- RhCdTlCl₆ [P312], -1% biaxial strain in the (10-10) plane: PBEsol+DMFT highest long-lived on-site d-electron moment in the paramagnetic (PM) phase 0.052 Bohr magnetons, largest equal-time local magnetic moment of any d shell 1.093 Bohr magnetons
- InCu₂PdCo [P3m1]: PBEsol+DMFT (remark: not the ground state) highest long-lived on-site d-electron moment in the paramagnetic (PM) phase 1.563 Bohr magnetons, largest equal-time local magnetic moment of any d shell 1.814 Bohr magnetons
- yttrium orthochromite [R3̄c]: PBEsol+DMFT (remark: not the ground state) highest long-lived on-site d-electron moment in the paramagnetic (PM) phase 2.865 Bohr magnetons, largest equal-time local magnetic moment of any d shell 3.018 Bohr magnetons
- Cd4Co [I4/m]: PBEsol+DMFT highest long-lived on-site d-electron moment in the paramagnetic (PM) phase 0.425 Bohr magnetons, largest equal-time local magnetic moment of any d shell 1.377 Bohr magnetons, ratio of the quasiparticle effective mass to the band mass 1.681
- InNiAs [P4/nmm]: PBEsol+DMFT highest long-lived on-site d-electron moment in the paramagnetic (PM) phase 0.056 Bohr magnetons, largest equal-time local magnetic moment of any d shell 0.959 Bohr magnetons, ratio of the quasiparticle effective mass to the band mass 1.166
- Al₃MnTiZr₂ [P6mm]: PBEsol+DMFT highest long-lived on-site d-electron moment in the paramagnetic (PM) phase 2.342 Bohr magnetons, largest equal-time local magnetic moment of any d shell 2.937 Bohr magnetons
- MoN2 [P-6m2], +1.5% biaxial strain in the (0001) plane: PBEsol+DMFT highest long-lived on-site d-electron moment in the paramagnetic (PM) phase 0.000 Bohr magnetons, largest equal-time local magnetic moment of any d shell 1.676 Bohr magnetons
- MnPtTe₄ [P2/m]: PBEsol+DMFT (remark: not the ground state) highest long-lived on-site d-electron moment in the paramagnetic (PM) phase 3.509 Bohr magnetons, largest equal-time local magnetic moment of any d shell 3.673 Bohr magnetons
- AgRhCa [Imma]: PBEsol+DMFT highest long-lived on-site d-electron moment in the paramagnetic (PM) phase 0.135 Bohr magnetons, largest equal-time local magnetic moment of any d shell 1.083 Bohr magnetons, ratio of the quasiparticle effective mass to the band mass 1.189
- BeAg2TiS4 [I-42m], -2% uniaxial strain along [100]: PBEsol+DMFT highest long-lived on-site d-electron moment in the paramagnetic (PM) phase 0.028 Bohr magnetons, largest equal-time local magnetic moment of any d shell 1.468 Bohr magnetons
- B2 TiRu [Pm-3m]: PBEsol+DMFT highest long-lived on-site d-electron moment in the paramagnetic (PM) phase 0.000 Bohr magnetons, largest equal-time local magnetic moment of any d shell 1.556 Bohr magnetons, ratio of the quasiparticle effective mass to the band mass 1.115
- molybdenum(IV) sulfide [R3m], on the lattice of MoSe2: PBEsol+DMFT highest long-lived on-site d-electron moment in the paramagnetic (PM) phase 0.000 Bohr magnetons, largest equal-time local magnetic moment of any d shell 1.745 Bohr magnetons
- Sc3IrRuTl [I4/mmm]: PBEsol+DMFT highest long-lived on-site d-electron moment in the paramagnetic (PM) phase 0.074 Bohr magnetons, largest equal-time local magnetic moment of any d shell 1.444 Bohr magnetons, ratio of the quasiparticle effective mass to the band mass 1.028
- SrCuO2 [Cmcm], -1% biaxial strain in the (010) plane: PBEsol+DMFT highest long-lived on-site d-electron moment in the paramagnetic (PM) phase 0.794 Bohr magnetons, largest equal-time local magnetic moment of any d shell 0.922 Bohr magnetons
- TiFeO3 [Amm2]: PBEsol+DMFT highest long-lived on-site d-electron moment in the paramagnetic (PM) phase 3.816 Bohr magnetons, largest equal-time local magnetic moment of any d shell 3.847 Bohr magnetons
- C54-titanium disilicide, -0.8% biaxial strain in the (100) plane: PBEsol+DMFT highest long-lived on-site d-electron moment in the paramagnetic (PM) phase 0.045 Bohr magnetons, largest equal-time local magnetic moment of any d shell 1.638 Bohr magnetons, ratio of the quasiparticle effective mass to the band mass 1.093
- CV₂ [P3̄m1], -1.2% uniaxial strain along [11-20]: PBEsol+DMFT highest long-lived on-site d-electron moment in the paramagnetic (PM) phase 0.100 Bohr magnetons, largest equal-time local magnetic moment of any d shell 1.768 Bohr magnetons, ratio of the quasiparticle effective mass to the band mass 1.206
- Ni₂Pt₇ [P3̄1m], +0.8% biaxial strain in the (11-20) plane: PBEsol+DMFT highest long-lived on-site d-electron moment in the paramagnetic (PM) phase 0.570 Bohr magnetons, largest equal-time local magnetic moment of any d shell 1.067 Bohr magnetons, ratio of the quasiparticle effective mass to the band mass 1.557
- InTi₂N MAX phase: PBEsol+DMFT highest long-lived on-site d-electron moment in the paramagnetic (PM) phase 0.135 Bohr magnetons, largest equal-time local magnetic moment of any d shell 1.562 Bohr magnetons, ratio of the quasiparticle effective mass to the band mass 1.212
- VNbS₃Te [P3m1]: PBEsol+DMFT highest long-lived on-site d-electron moment in the paramagnetic (PM) phase 0.661 Bohr magnetons, largest equal-time local magnetic moment of any d shell 1.931 Bohr magnetons, ratio of the quasiparticle effective mass to the band mass 1.481
- Ni₃Rh₅Ir [P31m], on the lattice of Co5IrNi3: PBEsol+DMFT highest long-lived on-site d-electron moment in the paramagnetic (PM) phase 0.167 Bohr magnetons, largest equal-time local magnetic moment of any d shell 1.267 Bohr magnetons, ratio of the quasiparticle effective mass to the band mass 1.367
- WRh2Cu [Pmmm]: PBEsol+DMFT highest long-lived on-site d-electron moment in the paramagnetic (PM) phase 0.037 Bohr magnetons, largest equal-time local magnetic moment of any d shell 1.243 Bohr magnetons, ratio of the quasiparticle effective mass to the band mass 1.065
- CuLaO₃ [R3̄c], -1.5% biaxial strain in the (10-10) plane, other dimensions held: PBEsol+DMFT highest long-lived on-site d-electron moment in the paramagnetic (PM) phase 0.109 Bohr magnetons, largest equal-time local magnetic moment of any d shell 0.942 Bohr magnetons, ratio of the quasiparticle effective mass to the band mass 1.302
- Ti₃C [R3̄c]: PBEsol+DMFT highest long-lived on-site d-electron moment in the paramagnetic (PM) phase 0.128 Bohr magnetons, largest equal-time local magnetic moment of any d shell 1.609 Bohr magnetons, ratio of the quasiparticle effective mass to the band mass 1.208